First-principles data

With r²SCAN+rVV10, we obtain for orthorhombic Ca$_{3}$LaSe$_{4}$ (Cmmm) a 5d orbital population per La atom (occupied states) of 2.2, a 4f orbital population per La atom (occupied states) of 0.2, a normalized first moment of the occupied La 4f projected density of states about E$_{F}$ of -3.42 eV, a 4p orbital population per Se atom (occupied states) of 5.1 and a normalized first moment of the occupied Se 4p projected density of states about E$_{F}$ of -4.32 eV.

Calculations on Y₆Ir₂AuTe₃ (#12) with r²SCAN+rVV10 yield a 5s orbital population per Te atom (occupied states) of 1.7, a normalized first moment of the occupied Te 5s projected density of states about E$_{F}$ of -11.77 eV, a 5p orbital population per Te atom (occupied states) of 4.6 and a normalized first moment of the occupied Te 5p projected density of states about E$_{F}$ of -3.34 eV.

Calculations on monoclinic KNiAs (C2/m) with r²SCAN+rVV10 yield a 4p orbital population per As atom (occupied states) of 4.1 and a normalized first moment of the occupied As 4p projected density of states about E$_{F}$ of -2.96 eV.

With r²SCAN+U, we obtain for Er2Co(SO4)2(TeO3)2 (P-1) a 5p orbital population per Te atom (occupied states) of 1.9, a centroid of the occupied Te 5p PDOS (E$_{VBM}$ = 0) of -4.42 eV, a 3p orbital population per S atom (occupied states) of 1.2, a centroid of the occupied S 3p PDOS (E$_{VBM}$ = 0) of -7.19 eV, a 2p orbital population per O atom (occupied states) of 4.9 and a centroid of the occupied O 2p PDOS (E$_{VBM}$ = 0) of -3.44 eV.

With r²SCAN, we obtain for hexagonal InNb$_{6}$Te$_{3}$Se$_{5}$ (P-6) a 5s orbital population per In atom (occupied states) of 1.8, a normalized first moment of the occupied In 5s projected density of states about E$_{F}$ of -4.46 eV, a 5p orbital population per In atom (occupied states) of 1.2, a 4d orbital population per Nb atom (occupied states) of 4.3, a normalized first moment of the occupied Nb 4d projected density of states about E$_{F}$ of -2.57 eV and a 5s orbital population per Te atom (occupied states) of 1.7.

Calculations on orthorhombic CuAsSe$_{2}$ (Pnma) with r²SCAN+rVV10 yield a 3d orbital population per Cu atom (occupied states) of 9.7, a centroid of the occupied Cu 3d PDOS (E$_{VBM}$ = 0) of -2.27 eV, a 4s orbital population per As atom (occupied states) of 1.9, a centroid of the occupied As 4s PDOS (E$_{VBM}$ = 0) of -10.90 eV, a 4p orbital population per As atom (occupied states) of 2.8 and a 4p orbital population per Se atom (occupied states) of 4.5.

Calculations on tetragonal Ti$_{4}$MnRu$_{3}$ (P4/mmm) with r²SCAN yield a 3d orbital population per Ti atom (occupied states) of 2.8, a normalized first moment of the occupied Ti 3d projected density of states about E$_{F}$ of -2.41 eV, a 3d orbital population per Mn atom (occupied states) of 5.8, a normalized first moment of the occupied Mn 3d projected density of states about E$_{F}$ of -2.19 eV, a 4d orbital population per Ru atom (occupied states) of 7.4 and a normalized first moment of the occupied Ru 4d projected density of states about E$_{F}$ of -2.96 eV.

With r²SCAN, we obtain for tetragonal Sr$_{2}$AgZn$_{3}$Sn$_{4}$ (P-4m2) a 4d orbital population per Ag atom (occupied states) of 9.8, a normalized first moment of the occupied Ag 4d projected density of states about E$_{F}$ of -5.06 eV, a 3d orbital population per Zn atom (occupied states) of 10, a normalized first moment of the occupied Zn 3d projected density of states about E$_{F}$ of -7.65 eV, a 5s orbital population per Sn atom (occupied states) of 1.7 and a normalized first moment of the occupied Sn 5s projected density of states about E$_{F}$ of -7.37 eV.

Calculations on monoclinic Ti$_{2}$PdZn$_{8}$ (C2/m) with r²SCAN yield a 3d orbital population per Ti atom (occupied states) of 3.3, a normalized first moment of the occupied Ti 3d projected density of states about E$_{F}$ of -1.61 eV, a 4d orbital population per Pd atom (occupied states) of 9.6, a normalized first moment of the occupied Pd 4d projected density of states about E$_{F}$ of -3.46 eV, a 3d orbital population per Zn atom (occupied states) of 10 and a normalized first moment of the occupied Zn 3d projected density of states about E$_{F}$ of -7.71 eV.

Calculations on monoclinic La$_{3}$SbAsN (P2$_{1}$/m) with r²SCAN+rVV10 yield a 5d orbital population per La atom (occupied states) of 1.8, a centroid of the occupied La 5d PDOS (E$_{VBM}$ = 0) of -2.31 eV, a 4f orbital population per La atom (occupied states) of 0.2, a centroid of the occupied La 4f PDOS (E$_{VBM}$ = 0) of -1.56 eV, a 5s orbital population per Sb atom (occupied states) of 1.6 and a centroid of the occupied Sb 5s PDOS (E$_{VBM}$ = 0) of -8.31 eV.

Calculations on monoclinic Ca$_{2}$La$_{2}$MgTi$_{3}$O$_{12}$ (P2$_{1}$/c) with r²SCAN yield a 2p orbital population per O atom (occupied states) of 5.0 and a centroid of the occupied O 2p PDOS (E$_{VBM}$ = 0) of -2.19 eV.

With r²SCAN+U, we obtain for monoclinic CaLaFeCrO$_{6}$ (Pc) a 5d orbital population per La atom (occupied states) of 1.2, a centroid of the occupied La 5d PDOS (E$_{VBM}$ = 0) of -3.22 eV, a 4f orbital population per La atom (occupied states) of 0.2, a centroid of the occupied La 4f PDOS (E$_{VBM}$ = 0) of -2.18 eV, a 3d orbital population per Fe atom (occupied states) of 5.6 and a centroid of the occupied Fe 3d PDOS (E$_{VBM}$ = 0) of -5.82 eV.

With r²SCAN, we obtain for Sc2CuAl3 (R-3m) a 3d orbital population per Sc atom (occupied states) of 1.9, a normalized first moment of the occupied Sc 3d projected density of states about E$_{F}$ of -1.53 eV, a 3d orbital population per Cu atom (occupied states) of 9.7, a normalized first moment of the occupied Cu 3d projected density of states about E$_{F}$ of -3.58 eV, a 3p orbital population per Al atom (occupied states) of 2.6 and a normalized first moment of the occupied Al 3p projected density of states about E$_{F}$ of -3.20 eV.

Calculations on monoclinic BaPd$_{3}$Te$_{2}$ (C2/m) with r²SCAN yield a 5p orbital population per Te atom (occupied states) of 4.6 and a normalized first moment of the occupied Te 5p projected density of states about E$_{F}$ of -3.68 eV.

Calculations on monoclinic KV$_{2}$SbO$_{8}$ (C2/m) with r²SCAN yield a 5p orbital population per Sb atom (occupied states) of 1.0, a centroid of the occupied Sb 5p PDOS (E$_{VBM}$ = 0) of -4.88 eV, a 2p orbital population per O atom (occupied states) of 4.9 and a centroid of the occupied O 2p PDOS (E$_{VBM}$ = 0) of -2.02 eV.

Calculations on monoclinic Ag$_{6}$Au$_{2}$In (C2/c) with r²SCAN yield a 4d orbital population per Ag atom (occupied states) of 9.9, a normalized first moment of the occupied Ag 4d projected density of states about E$_{F}$ of -4.77 eV, a 5d orbital population per Au atom (occupied states) of 9.7, a normalized first moment of the occupied Au 5d projected density of states about E$_{F}$ of -4.54 eV, a 5s orbital population per In atom (occupied states) of 1.4 and a normalized first moment of the occupied In 5s projected density of states about E$_{F}$ of -6.06 eV.

With r²SCAN+rVV10, we obtain for triclinic C$_{10}$H$_{10}$N$_{4}$O$_{2}$S$_{2}$ (P-1) a 2p orbital population per N atom (occupied states) of 2.8, a centroid of the occupied N 2p PDOS (E$_{VBM}$ = 0) of -5.01 eV, a 3p orbital population per S atom (occupied states) of 3.8 and a centroid of the occupied S 3p PDOS (E$_{VBM}$ = 0) of -3.34 eV.

Calculations on triclinic Cs$_{4}$ZnGe$_{2}$O$_{7}$ (P-1) with r²SCAN yield a 4p orbital population per Ge atom (occupied states) of 1.0, a centroid of the occupied Ge 4p PDOS (E$_{VBM}$ = 0) of -3.84 eV, a 2p orbital population per O atom (occupied states) of 5.2 and a centroid of the occupied O 2p PDOS (E$_{VBM}$ = 0) of -2.06 eV.

Calculations on orthorhombic TaVSn (Cmcm) with r²SCAN yield a 5p orbital population per Sn atom (occupied states) of 2.9 and a normalized first moment of the occupied Sn 5p projected density of states about E$_{F}$ of -3.77 eV.

Calculations on triclinic C$_{9}$H$_{14}$Br$_{5}$Cu$_{2}$N (P-1) with r²SCAN+rVV10 yield a 2p orbital population per N atom (occupied states) of 2.4, a centroid of the occupied N 2p PDOS (E$_{VBM}$ = 0) of -6.83 eV, a 1s orbital population per H atom (occupied states) of 0.6, a centroid of the occupied H 1s PDOS (E$_{VBM}$ = 0) of -5.77 eV, a 3d orbital population per Cu atom (occupied states) of 9.5 and a centroid of the occupied Cu 3d PDOS (E$_{VBM}$ = 0) of -2.17 eV.

Calculations on triclinic CaMn$_{2}$(P$_{2}$O$_{7}$)$_{2}$ (P1) with r²SCAN+U yield a 3d orbital population per Mn atom (occupied states) of 4.9, a centroid of the occupied Mn 3d PDOS (E$_{VBM}$ = 0) of -3.41 eV, a 3p orbital population per P atom (occupied states) of 1.1, a centroid of the occupied P 3p PDOS (E$_{VBM}$ = 0) of -5.62 eV, a 2p orbital population per O atom (occupied states) of 5.1 and a centroid of the occupied O 2p PDOS (E$_{VBM}$ = 0) of -3.21 eV.

Calculations on monoclinic BaPt$_{4}$Ge (C2/m) with r²SCAN yield a 4p orbital population per Ge atom (occupied states) of 2.7 and a normalized first moment of the occupied Ge 4p projected density of states about E$_{F}$ of -4.31 eV.

With r²SCAN, we obtain for orthorhombic TiNi$_{6}$Al$_{5}$ (Immm) a 3d orbital population per Ti atom (occupied states) of 2.9, a normalized first moment of the occupied Ti 3d projected density of states about E$_{F}$ of -2.78 eV, a 3d orbital population per Ni atom (occupied states) of 8.9, a normalized first moment of the occupied Ni 3d projected density of states about E$_{F}$ of -2.48 eV, a 3p orbital population per Al atom (occupied states) of 2.5 and a normalized first moment of the occupied Al 3p projected density of states about E$_{F}$ of -4.35 eV.

With r²SCAN, we obtain for tetragonal Rh$_{2}$InSi$_{2}$ (I4/mmm) a 4d orbital population per Rh atom (occupied states) of 8.4, a normalized first moment of the occupied Rh 4d projected density of states about E$_{F}$ of -3.69 eV, a 5s orbital population per In atom (occupied states) of 1.2, a normalized first moment of the occupied In 5s projected density of states about E$_{F}$ of -6.15 eV, a 5p orbital population per In atom (occupied states) of 2.1 and a normalized first moment of the occupied In 5p projected density of states about E$_{F}$ of -3.43 eV.